First-principles data

With r2SCAN+D3, we obtain for Al$_4$W (Cm) a cell length a of 5.216 Å, a b lattice parameter of 17.600 Å, a c of 5.170 Å and a lattice angle β of 99.64 deg.